Simulation summary

Formula	Symmetry	System	observed	Method	Remark	Result
wurtzite zinc telluride (101̄0)	-	t_film = 14.8 Å	ZnTe (F-43m): surface energy = 0.56 J/m² ((110) face, fracture energy, fracture experiments)	GGA-PBEsol	-	surface energy 0.30 J/m2
SrSnP	P4/nmm	Sb substituting for Sn (Sb_Sn), 25% Sb substitution	-	r²SCAN	-	lattice parameter a 4.393 Å; cell length c 8.942 Å; average distance from the dopant site to its nearest neighbor 2.455 Å; change in average atomic volume 0.129 %
wurtzite mercury selenide (112̄0)	P6₃mc	t_film = 4.3 Å	-	GGA-PBEsol	-	surface energy 0.15 J/m2
MnP-type palladium monogermanide (001)	-	t_film = 12.7 Å	-	GGA-PBE	-	average nearest-neighbor distance 2.523 Å; film thickness measured between the outermost atomic centers 11.54 Å; shortest interatomic distance 2.505 Å
ZrSnSSe3	Cm	Nb substituting for Zr (site 2 of 2), 1 in 6	-	PBE+D3(BJ)	doubtful: the moment doesn't fit the electron count, so bands are partly filled on this k-mesh	net spin magnetic moment per cell 0.737 μB; maximum site-projected spin moment 0.198 μB
TiSi5C6	P3m1	N substituting for C (site 6 of 6), 16.7% N	-	GGA-PBEsol	doubtful	net spin magnetic moment per cell 0.380 μB; maximum site-projected spin moment 0.234 μB
Ge₂SiH	-	2D sheet, H → Br in the outermost H layer	-	GGA-PBEsol	-	E_vac − E_CBM 4.74 eV
fcc magnesium (001)	-	t_film = 15.8 Å	Mg (P63/mmc): work function = 3.7 eV (photoelectric)	GGA-PBE	-	work function φ 3.62 eV
SnHfO₃	-	2D sheet	-	GGA-PBEsol	-	E_vac − E_CBM 2.04 eV
ordered Hf₀.₇₅Zr₀.₂₅O₂	P1	neutral O monovacancy (V_O) (site 7 of 8), 24-atom cell, chemical potentials of the pure elements	-	revPBE	doubtful: it includes the strain energy of another functional's geometry	energy of formation 6.09 eV
tungsten ditelluride (WTe₂)	-	2D sheet, biaxially strained in-plane by -0.75%	-	GGA-PBE	-	computed largest energy gap near the Fermi level 1.152 eV; computed HOMO-LUMO gap 1.152 eV
SbO	Pm3̄m	-	-	GGA-PBEsol	-	lattice parameter a 4.621 Å; crystal density 6.955 g cm⁻³; average nearest-neighbor distance 2.310 Å; average nearest-neighbor distance around Sb (CN = 4) 2.310 Å